Calculated properties

HSE06-D3(BJ)//r²SCAN+rVV10 gives the reaction Si-H* + MoCp2H2 → Si-MoH(C5H5)2* + H2 (MoCp2H2 = bis(cyclopentadienyl)dihydridomolybdenum) on H-passivated Si(100)-2×1 with each dimer atom bonded to one H (lateral cell area: 1.18 nm²) (remark: r2SCAN+rVV10 missed its lab check on barriers) a barrier height measured from the adsorbed state of 1.60 eV and an ETS relative to the separated reactants of 0.96 eV.

ωB97M-V//r²SCAN+rVV10 with a CCSD(T) cluster correction gives the reaction O-H* + BBr3 → O-BBr2* + HBr (first ligand exchange) on α-cristobalite SiO2(101) with 4.9 single Si-OH groups per nm² (1.63 nm² slab cell) (remark: r2SCAN+rVV10 missed its lab check on barriers) a ΔE‡ (from the adsorbed state) of 0.40 eV, an ETS relative to separated reactants of -0.42 eV, a backward barrier from the adsorbed products of 0.73 eV and an Ea,overall incl. desorption (largest energy increase from any state to a later one) of 0.40 eV.